Calculated properties

We ran DFT (PBEsol) on Rb2TeCl4Br2 (I4/mmm) and found that its volume per atom is 31.2 A^3/atom.
When Ni2Cu4Al9 (P-3m1) (under an applied pressure of 15 GPa) is calculated with PET-OMat-S (machine-learned potential), the volume per atom is 13.0 A^3/atom.